{"formula": "BuPO3H2 adsorbed on bare Co(0001)", "case": "molecularly adsorbed at 0.68 per nm²", "xc": "r²SCAN+rVV10", "shortest bond from adsorbate O to surface Co [Å]": 2.12, "largest P-O bond length change upon adsorption [Å]": 0.060, "largest O-H bond length change upon adsorption [Å]": 0.031, "largest P-C bond length change upon adsorption [Å]": -0.011}
{"formula": "gaseous NbCl5(PH3)", "case": "name: pentachloro(phosphine)niobium", "xc": "B2GP-PLYP-D3(BJ)//ωB97X-D3(BJ)", "remark": "not checked against measurements; DFT may falsely share the charge between the ion's pieces", "adiabatic IP (cation fragments into a weakly bound complex) [eV]": 9.31}
{"formula": "halite-structured Al0.75Sc0.25N with a cation-site Mg occupancy of 18.8% and compensating nitrogen vacancies making up 6.25% of the N sublattice", "case": "zero external stress, random alloy modelled by one Al27Sc12Mg9N45 SQS", "xc": "DFT (r2SCAN)", "remark": "the same calculation in r2SCAN+rVV10 missed its lab check", "relative energy (wurtzite phase = 0) [meV per formula unit]": 15.8}
{"formula": "gas-phase dissociative ionization e⁻ + GaMe(NHtBu) → Ga(NHtBu) + CH3⁺ + 2 e⁻", "xc": "PBE0-D3(BJ)//ωB97X-D3(BJ)", "remark": "not checked against measurements", "0 K thermochemical threshold energy [eV]": 11.15}